DFT results

When ordered Ba0.5Sr0.5Cl2 (space group No. 123) (+1.6% biaxial strain in the (110) plane) is calculated with PBE0, the theoretical band gap E_g is 6.97 eV.
We ran LDA+SOC on AlMn3Ta2 (space group No. 123) (-3.6% biaxial strain in the (110) plane, other dimensions held) and found that its magnetic moment is 0.18 μB per atom.
We ran MACE-MPA-0 (machine-learned potential) on CdCaOS (space group No. 186) and found that its formation energy per atom is -1.78 eV per atom.
We ran HSE06 on Au2PtAl3 (space group No. 123) (remark: without LO-TO splitting) and found that its highest Γ-point phonon frequency is 322 cm^-1.
We ran mBJ on Bi2NiRuTi2 (space group No. 122) and found that its theoretical lowest direct bandgap is 0.520 eV.
We ran SevenNet-0 (machine-learned potential) on In2PdNi (space group No. 25) and found that its volume per atom is 16.8 A^3/atom.
We ran HSE06 on ordered Cd0.75Hg0.25S (space group No. 166) and found that its theoretical lowest direct bandgap is 0.515 eV.
We ran HSE06 on MgV2P2O10 (space group C2/m) (+2% uniaxial strain along [010]) and found that its volume per atom is 11.8 A^3/atom.